orthorhombic Si2N2O in #36, B-P pair (B_{Si}–P_{Si}), in the q = 0 charge state; DFT-r2SCAN (remark: such values missed their lab check); initial-state ΔBE(N 1s) vs. defect-free crystal (single atom at r = 3.2 Å from defect center): 0.59 eV; average change in silicon 2p binding energy from its perfect-crystal value for 2 atoms 3.4 Å from the defect center (initial-state approximation): 0.18 eV; initial-state Si 2p core-level binding-energy shift relative to the perfect crystal (single atom 3.7 Å from the defect center, lower value of the 2 inequivalent sites at that distance): -0.19 eV; initial-state Si 2p core-level shift (CLS, binding-energy scale) from pristine bulk for one atom in the shell 3.7 Å from the defect center, higher in value of the shell's 2 site classes: -0.13 eV; initial-state Si 2p core-level binding-energy shift relative to the perfect crystal (single atom 3.8 Å from the defect center, lower value of the 2 inequivalent sites at that distance): -0.20 eV; initial-state Si 2p core-level shift (CLS, binding-energy scale) from pristine bulk for one atom in the shell 3.8 Å from the defect center, higher in value of the shell's 2 site classes: -0.10 eV
gaseous AgF2⁺, triplet, cation of: silver difluoride; ωB97X-D3(BJ) (remark: a ground state's spin is unsure); distance from the Ag centre to the nearest ligand F atom: 1.933 Å; largest Ag–F separation between centre and ligand: 2.354 Å; F–Ag–F angle: 180 °
Mo(CO)2* on CO-precovered Mo(110), 8.9 CO nm⁻², surface cell area 1.12 nm²; rev-vdW-DF2 (remark: an adsorbed state may be short-lived); total net Bader charge summed over the adsorbate atoms: -1.23 e; ΔΦ (after minus before adsorption): -0.09 eV; highest harmonic vibrational frequency of the adsorbate: 1359 1/cm
amorphous In-Ga-Zn oxide (In:Ga:Zn = 2:1:2), O atom (bonded to 3 In and 1 Zn; 3.06 Å from the defect) at an O vacancy holding two H (charge 0; as two H on metals; the missing O was bonded to 2 In and 2 Zn; nearest metals In at 2.2 Å, In at 2.2 Å, Zn at 2.6 Å, Zn at 3.1 Å and In at 3.7 Å); LAK on r²SCAN geometries (remark: such values missed their lab check; a learned potential made the glass); C_Q(¹⁷O): -1.60 MHz
initially bare wurtzite ZnO(10-10), after adsorbing 1.5 HF per nm², 1.34 nm² cell; r²SCAN+rVV10 (remark: from a provisional projection); avg. ICOHP (O–Zn back bonds, intact), before modification, surface O binding 1 added H: -2.56 eV; average O-Zn back-bond ICOHP after surface modification (unbroken bonds, surface O with 1 added H): -1.81 eV
bare Ge(100), with buckled dimers (p(2×2)), Cl atom (bonded to Ge of the surface) of reacted SiH2Cl2 (split into ClH2Si (on Ge) and Cl (on Ge)), coverage 0.78 per nm²; r²SCAN on r²SCAN+rVV10 geometries (remark: other products may be lower); ground-state QTAIM charge of Cl: -0.57 e; Bader charge on core-ionised Cl, counting the hole's positive charge: 0.07 e; Bader electron gain ΔN of the adsorbate in response to core ionization (overestimates the transferred charge): 0.29
clean Cu(111), ordered monolayer of the thiol C8H18S (R-SH → RS* + ½ H2, R = octyl), 1-molecule cell, 3.64 molecules/nm²; rev-vdW-DF2 (remark: this kind of calculation missed its lab check; without the metal adatoms that real thiolates bind; such changes were mostly too negative); overlayer-induced change in work function ΔW: -1.03 eV
Si monovacancy on the Si termination of CuAl2-type Ta2Si(211), ideal bulk termination; RPBE (remark: not checked against measurements; its lowest form is Ta vacancy plus Ta on Si's site; another, rearranged cut of this plane is lower; this ideal face wouldn't be stable in equilibrium); effective formation energy (stoichiometric bulk reference, 300 °C): 1.18 eV
missing oxygen atom near the interface of o-Hf0.5Zr0.5O2(100) on a-SiO2, interface 2, depth 2.1 Å into a-SiO2, 2 silicon neighbors; DFT-r2SCAN (remark: one site in one model; not converged with the cell's size; the same calculation in HSE06 missed its lab check); effective correlation energy U for defect charge q = +1: -1.51 eV
4H-SiC, Pt substitutional on C, 4H polytype, quasi-cubic C site, charge q = 0, defect density 1 × 10²⁰ cm⁻³; HSE06 (partly with r²SCAN force constants) + T-matrix and Boltzmann transport (remark: the same calculation in r2SCAN missed its lab check; from a small supercell, whose images affect the defect strongly); average defect scattering rate of 2 THz phonons from mass contrast alone: 5.1 ns⁻¹; average defect scattering rate of 3 THz phonons from mass contrast alone: 68 ns⁻¹; average defect scattering rate of 4 THz phonons from mass contrast alone: 830 ns⁻¹; average defect scattering rate of 6 THz phonons from mass contrast alone: 140 ns⁻¹; average defect scattering rate of 8 THz phonons from mass contrast alone: 63 ns⁻¹; average defect scattering rate of 12 THz phonons from mass contrast alone: 80 ns⁻¹
2H-WS2 in #194, Ir substitutional on W; DFT-HSE06; nearest-neighbour distance d_NN of Ir (neighbour: S), charge +1: 2.33 Å; off-centre displacement of the Ir atom at charge +1: 0.28 Å; nearest-neighbour distance d_NN of Ir (neighbour: S), charge 0: 2.28 Å; off-centre displacement of the Ir atom at charge 0: 0.51 Å; nearest-neighbour distance d_NN of Ir (neighbour: S), charge -1: 2.29 Å; off-centre displacement of the Ir atom at charge -1: 0.58 Å
a-HfF4, reaction HfCl* + 3 F* → Hf vacancy + HfF3Cl(g) at a top Hf atom (originally bonded to 6 F), 1.39 nm² surface cell; HSE06-D3(BJ)//r²SCAN+rVV10 (remark: not checked against measurements; one site of one small amorphous model); etch product desorption energy: 2.75 eV
pristine NiAl(110), surface Al atom (bonded to 6 Ni and 4 Al, and to Mo of the adsorbate; 0.1 Å above the adsorbate-free surface's top heavy atom; one of 2 alike) beside reacted Mo(CO)6 (split into C5MoO5 (on Al and Ni) and CO (on Ni)), areal coverage of 1.08 per square nanometer; PBEsol ΔSCF on r²SCAN+rVV10 geometries (remark: its lab check passed, but had no case like this; its calibration, in a metal, may not carry over; other products may be lower); Fermi-referenced Al 2p3/2 XPS binding energy calibrated to a single measured peak: 72.55 eV
zinc-blende GeSi, Sb substitutional on Si, modeled as ordered, q = +1 defects at 1E20/cm³, no phonon scattering by electrons or holes; r²SCAN + T-matrix and Boltzmann transport (remark: this method missed its lab check on dopants that give free carriers; the real, disordered material conducts heat much less well); k_L (T = 200 K): 72.6 W/m-K; k_L (T = 400 K): 42.8 W/m-K; k_L (T = 600 K): 31.9 W/m-K
aqueous cleavage of the Si-O bond of Si(CH(CH3)2)(OH)2-OSiH3 (a cluster model of a low-k film or a silane's monolayer) by water (helped by H3PO4), 3 extra explicit H2O, [etchant] = 1 M, associative pathway; LC-ωPBE-D3(BJ)/SMD//B3LYP-D4 (remark: this method missed its lab check; in ωB97M-V/SMD it lies below a neighboring minimum, so is no barrier from that side); G(TS2) − G(separated reactants) for Si–O bond breaking with H transfer at 25 °C: 89.8 kJ mol⁻¹
an isolated pair of neutral N and Pd atoms, lowest electronic state found, classical scattering by the repulsive part of the potential, by centre-of-mass energy; scalar-relativistic r²SCAN (remark: not checked against measurements); momentum-transfer cross section at 100 eV: 2.46 Å²; momentum-transfer cross section at 300 eV: 1.51 Å²; momentum-transfer cross section at 1000 eV: 0.771 Å²; momentum-transfer cross section at 3000 eV: 0.345 Å²
non-crystalline In-Zn oxide of metal composition In:Zn = 2:1, O atom (bonded to 4 In at 2.06 to 2.23 Å), pristine, quenched model 1; DFT-r2SCAN (remark: such values missed their lab check; a learned potential made the glass); C_Q(¹⁷O): -2.33 MHz; electric-field-gradient (EFG) asymmetry η: 0.29
F⁻ production by DEA to gas-phase RhHF2 with RhHF as the neutral fragment; r²SCAN-D4//ωB97X-D3(BJ) (remark: not checked against measurements); thermodynamic energy threshold E_thr at 0 K: 1.02 eV
RuCp2 adsorbed on β-Si3N4(0001) with 6.0 OH and 6.0 NH per nm², not dissociated, surface concentration 0.67E14 cm-2; r²SCAN+rVV10 (remark: the surface is metastable, as it has a lower form); surface deformation energy: 0.17 eV; energy cost of distorting the adsorbate from its free geometry to its adsorbed geometry: 0.05 eV; interaction energy of the deformed adsorbate and surface: -0.86 eV; E_ads,nl (nonlocal dispersion part of the adsorption energy): -0.42 eV
a (001) superlattice of perovskite SrTiO3 and BaTiO3, 1 and 1 cation planes in turn, stress-free, space group Cm, pseudocubic axes a ≤ b; DFT (LDA) (remark: not checked against measurements; omits the quantum motion that keeps real SrTiO3 non-polar); mean polar displacement Δ_Ti along a: 0.054 Å; average Ti polar off-centering along b: 0.054 Å; mean polar displacement Δ_Ti along c: 0.042 Å
CH3O* on Si-terminated tetragonal MoSi2(112), surface cell area 1.24 nm²; RPBE//rev-vdW-DF2 (remark: not checked against measurements; the surface itself rearranges; may be far too high, as forms that rebuild the surface were set aside); mean formation energy per adsorbate at 10.5 per nm², referenced to CH4(g), H2O(g) and H2(g): 1.23 eV; mean formation energy per adsorbate at 11.3 per nm², referenced to CH4(g), H2O(g) and H2(g): 1.42 eV; mean formation energy per adsorbate at 12.9 per nm², referenced to CH4(g), H2O(g) and H2(g): 2.00 eV
detachment of the CCHCHCHCHCH ring from Ru(cyclo[CCHCHCHCHCH])* on Ru(10-15), with both the ring and Ru remaining adsorbed; harmonic transition-state theory on optB88-vdW//rev-vdW-DF2 (remark: the same calculation in rev-vdW-DF2 missed its lab check on barriers; no saddle, and the path may rise further); log₁₀ of the forward rate constant k_f (s⁻¹) at 200 °C: 9.4; log₁₀ of the forward rate constant k_f (s⁻¹) at 300 °C: 9.9; log₁₀ of the forward rate constant k_f (s⁻¹) at 400 °C: 10.3; log₁₀(k_−1/s⁻¹), reverse step, per site with θ = 1 for each reacting adsorbate, T = 300 °C: 9.7
gaseous ZrMe(OMe)⁻, doublet, anion of: methoxo(methyl)zirconium; ωB97X-D3(BJ); charge on the Zr atom from Hirshfeld population analysis (HPA): -0.20 e; Hirshfeld fragment charge of the CH3 ligand: -0.43 e; Hirshfeld partial charge on the methoxido ligand: -0.37 e; Hirshfeld ρ_s(Zr): 0.99; Hirshfeld spin population ρ_s(CH₃): 0.01; Hirshfeld spin population of the methoxide ligand: 0.00
aqueous HF + Ti(OH)3(OSi(OH)3) reaction that gives SiF(OH)3 + Ti(OH)4, 1 M undissociated species in pure water, implicit solvent only; r²SCAN-D4/SMD//B3LYP-D4 (remark: checked against only a few measurements; the continuum hydrates HF too weakly); free energy of reaction ΔG_r (T = 25 °C): -32.6 kJ mol⁻¹